{"compound": "Cs2AgNiF6", "space_group": "R-3m", "method": "PBE+U", "magnetic moment per atom [Bohr magnetons per atom]": 0.1}
{"compound": "CoFe", "space_group": "Amm2", "system": "+2.4% isotropic strain within the (100) plane", "method": "DFT-PBEsol", "magnetic moment per atom [Bohr magnetons per atom]": 2.2, "expt.": "unstrained CoFe (ordered CsCl type, Pm-3m): saturation moment per atom 2.5 μB (298 K, atomically ordered, approximate value)"}
{"compound": "Fe2CoPtNi4", "space_group": "Pmm2", "method": "optB88-vdW", "magnetic moment per atom [Bohr magnetons per atom]": 1.3}
{"compound": "Na8Tl6Co2O9", "space_group": "P-3", "method": "PBE+U", "magnetic moment per atom [Bohr magnetons per atom]": 0.2}
{"compound": "CoV2RuO6", "space_group": "R3", "method": "DFT (LDA)", "magnetic moment per atom [Bohr magnetons per atom]": 0.3}
{"compound": "Fe2CoCu", "space_group": "P2/m", "method": "LDA (VWN)", "magnetic moment per atom [Bohr magnetons per atom]": 1.6}
{"compound": "VPtSi", "space_group": "F-43m", "method": "DFT (LDA)", "magnetic moment per atom [Bohr magnetons per atom]": 0.3}
{"compound": "Fe2Ga", "space_group": "Cmmm", "system": "at 12 GPa", "method": "WC", "magnetic moment per atom [Bohr magnetons per atom]": 0.0}
{"compound": "VPt2S3Se3", "space_group": "P3m1", "method": "rev-vdW-DF2", "magnetic moment per atom [Bohr magnetons per atom]": 0.1}
{"compound": "RuIrCo2", "space_group": "C2/m", "method": "DFT (LDA)", "magnetic moment per atom [Bohr magnetons per atom]": 0.6}
{"compound": "Ni (nickel)", "space_group": "P6/mmm", "method": "DFT-PBE", "magnetic moment per atom [Bohr magnetons per atom]": 0.6, "expt.": "Ni (Fm-3m): saturation moment per atom 0.604 μB (extrapolated to 0 K)"}
{"compound": "CeNO4", "space_group": "Cmcm", "system": "+3% uniaxial strain along [100], other dimensions held", "method": "DFT-PBE", "magnetic moment per atom [Bohr magnetons per atom]": 0.2}